First-principles data

compound  space group  theory  remark  net magnetic moment μ [μB per atom]
TaOsP  F-43m  r2SCAN  -  0.00
monoclinic LaGdCuTiO6  P21, No. 4  r2SCAN+U  the magnetic order is undecided  0.00
tetragonal TeSeO4  P42/m, No. 84  r2SCAN+rVV10  -  0.00
orthorhombic LaBO3 (lanthanum borate)  Cmcm, No. 63  r2SCAN  -  0.00